First-principles data

## half-Heusler RhSbTi
r²SCAN results
shear modulus: 62 GPa
Young's modulus: 164 GPa